Simulation summary

reaction Ti(N(CH3)2)(Cp)* → Ti(Cp)* + N(CH3)2* on Al-terminated Al3Ti(110) | harmonic transition-state theory on rev-vdW-DF2 (remark: this method missed its lab check on barriers; the program warned about an electronic state) | log10(k_f/s⁻¹) at 200 °C 4.0 | log10(k_f/s⁻¹) at 300 °C 5.6 | log10(k_f/s⁻¹) at 400 °C 6.8 | lg(k_rev/s⁻¹) at 300 °C, site-normalised, unit coverages 4.9
Ti(NH3)F4* → Ti(NH2)(HF)F3* on N/Ti-terminated TiN(100) | harmonic transition-state theory on RPBE//rev-vdW-DF2 | log10(k_f/s⁻¹) at 200 °C -3.2 | log10(k_f/s⁻¹) at 300 °C -0.4 | log10(k_f/s⁻¹) at 400 °C 1.5 | log10(k_rev/s⁻¹) at 300 °C 12.1
the reaction Ti(C6H6)* → Ti* + C6H6* on Si-terminated C54-TiSi2(111) | harmonic transition-state theory on rev-vdW-DF2 (remark: this method missed its lab check on barriers; only an estimate, as no saddle converged) | log10(k_f/s⁻¹) at 200 °C -2.8 | log10(k_f/s⁻¹) at 300 °C 0.0 | log10(k_f/s⁻¹) at 400 °C 2.0 | lg(k_rev/s⁻¹) at 300 °C, site-normalised, unit coverages 11.8
SiClI(ads) → SiI(ads) + Cl(ads) on Si-terminated Mo3Si(110) | harmonic transition-state theory on optB88-vdW//rev-vdW-DF2 (remark: the same calculation in rev-vdW-DF2 missed its lab check on barriers) | log10(k_f/s⁻¹) at 200 °C 7.2 | log10(k_f/s⁻¹) at 300 °C 8.1 | log10(k_f/s⁻¹) at 400 °C 8.8 | lg(k_rev/s⁻¹) at 300 °C, site-normalised, unit coverages 9.8
Al(N(CH3)2)F_ads → Al(N(CH3)2)_ads + F_ads on Al3Ta(110) (Al termination) | harmonic transition-state theory on r2SCAN+rVV10//rev-vdW-DF2 (remark: the same calculation in rev-vdW-DF2 missed its lab check on barriers) | log10(k_f/s⁻¹) at 200 °C 1.7 | log10(k_f/s⁻¹) at 300 °C 3.5 | log10(k_f/s⁻¹) at 400 °C 4.8 | lg(k_rev/s⁻¹) at 300 °C, site-normalised, unit coverages 12.0
the reaction Ta(N(CH3)2)2(NH)* → Ta(N(CH3)2)(NH)* + N(CH3)2* on N-terminated ε-TaN(10-11) | harmonic transition-state theory on optB88-vdW//rev-vdW-DF2 (remark: the same calculation in rev-vdW-DF2 missed its lab check on barriers) | log10(k_f/s⁻¹) at 200 °C 1.7 | log10(k_f/s⁻¹) at 300 °C 3.7 | log10(k_f/s⁻¹) at 400 °C 5.2 | lg(k_rev/s⁻¹) at 300 °C, site-normalised, unit coverages 6.7
reaction Hhfac* → hfac* + H* on Al-terminated θ-CuAl2(001), Hhfac: hexafluoroacetylacetone (enol), hfac: hexafluoroacetylacetonate | harmonic transition-state theory on rev-vdW-DF2 (remark: this method missed its lab check on barriers) | log10(k_f/s⁻¹) at 200 °C 6.6 | log10(k_f/s⁻¹) at 300 °C 7.8 | log10(k_f/s⁻¹) at 400 °C 8.7 | log10 of the reaction probability per incident gas molecule at 300 °C 0.0
CHNH2(ad) → CNH2(ad) + H(ad) on β-Mo2N(001) (Mo/N-terminated) | harmonic transition-state theory on rev-vdW-DF2 (remark: this method missed its lab check on barriers) | log10(k_f/s⁻¹) at 200 °C 11.9 | log10(k_f/s⁻¹) at 300 °C 12.1 | log10(k_f/s⁻¹) at 400 °C 12.3 | lg(k_rev/s⁻¹) at 300 °C, site-normalised, unit coverages 5.7
reaction Ru(Me-amd)(CO)* → Ru(CO)* + Me-amd* on Al-terminated RuAl(100), Me-amd: N,N'-dimethylacetamidinate | harmonic transition-state theory on optB88-vdW//rev-vdW-DF2 (remark: the same calculation in rev-vdW-DF2 missed its lab check on barriers) | log10(k_f/s⁻¹) at 200 °C 5.6 | log10(k_f/s⁻¹) at 300 °C 7.0 | log10(k_f/s⁻¹) at 400 °C 7.9
conversion of Ir(C2H4)* to C2H4* and Ir* on the zinc-covered (9.7 atoms/nm²) (111) face of iridium, surface cell area 1.03 nm² | harmonic transition-state theory on optB88-vdW//rev-vdW-DF2 (remark: the same calculation in rev-vdW-DF2 missed its lab check on clean surfaces' barriers; the surface itself rearranges; only an estimate, as no saddle converged) | log10(k_f/s⁻¹) at 200 °C -3.5 | log10(k_f/s⁻¹) at 300 °C -0.6 | log10(k_f/s⁻¹) at 400 °C 1.3 | lg(k_rev/s⁻¹) at 300 °C, site-normalised, unit coverages 8.4
the reaction Al(CH3CH(CH2)CH3)F2* → Al(CH3CH(CH2)CH3)F* + F* on Al-terminated γ-TiAl(110) | harmonic transition-state theory on rev-vdW-DF2 (remark: this method missed its lab check on barriers) | log10(k_f/s⁻¹) at 200 °C 6.7 | log10(k_f/s⁻¹) at 300 °C 7.8 | log10(k_f/s⁻¹) at 400 °C 8.6 | lg(k_rev/s⁻¹) at 300 °C, site-normalised, unit coverages 11.1 | log10 of the reaction probability per incident gas molecule at 300 °C 0.0
dissociation of adsorbed SiHCl3 into adsorbed SiHCl2 and adsorbed Cl on the Ru/Si-terminated (110) surface of CsCl-type RuSi | harmonic transition-state theory on RPBE//rev-vdW-DF2 (remark: it probably has a faster way to split; DFT didn't follow the whole path; the reactant is unbound in this method, so this means little) | log10(k_f/s⁻¹) at 200 °C 2.1 | log10(k_f/s⁻¹) at 300 °C 3.9 | log10(k_f/s⁻¹) at 400 °C 5.1
reaction Me-amd* → CH3NC(CH3)NCH2* + H* on Al/Sc-terminated Al3Sc(111), Me-amd: N,N'-dimethylacetamidinate | harmonic transition-state theory on optB88-vdW//rev-vdW-DF2 (remark: the same calculation in rev-vdW-DF2 missed its lab check on barriers) | log10(k_f/s⁻¹) at 200 °C 3.2 | log10(k_f/s⁻¹) at 300 °C 4.8 | log10(k_f/s⁻¹) at 400 °C 6.0 | lg(k_rev/s⁻¹) at 300 °C, site-normalised, unit coverages 2.8
the reaction WO2(C2H4)Cl* → WO2Cl* + C2H4* on W(110) | harmonic transition-state theory on RPBE//rev-vdW-DF2 | log10(k_f/s⁻¹) at 200 °C 4.0 | log10(k_f/s⁻¹) at 300 °C 5.7 | log10(k_f/s⁻¹) at 400 °C 6.8 | lg(k_rev/s⁻¹) at 300 °C, site-normalised, unit coverages 0.1
decomposition of surface-bound W(CH3)6 to surface-bound W(CH3)5 and CH3 on silicon-terminated tetragonal WSi2(112) | harmonic transition-state theory on rev-vdW-DF2 (remark: this method missed its lab check on barriers) | log10(k_f/s⁻¹) at 200 °C 11.7 | log10(k_f/s⁻¹) at 300 °C 11.9 | log10(k_f/s⁻¹) at 400 °C 12.0 | lg(k_rev/s⁻¹) at 300 °C, site-normalised, unit coverages -4.2 | log10 of the reaction probability per incident gas molecule at 300 °C -0.2
surface reaction NH3(ads) + Cl(ads) → NH2(ads) + HCl(ads) on Mo(110) bearing 8.9 preadsorbed Cl per nm², surface cell area 1.12 nm² | harmonic transition-state theory on r2SCAN+rVV10//rev-vdW-DF2 (remark: the same calculation in rev-vdW-DF2 missed its lab check on clean surfaces' barriers; the layer rearranges into a higher form than its reference, and a lower one may exist; the barrier may be too high, as the path starts above the reactants' lowest state) | log10 k_fwd (s⁻¹ per site, unit coverages) at 200 °C 2.9 | log10 k_fwd (s⁻¹ per site, unit coverages) at 300 °C 4.7 | log10 k_fwd (s⁻¹ per site, unit coverages) at 400 °C 6.0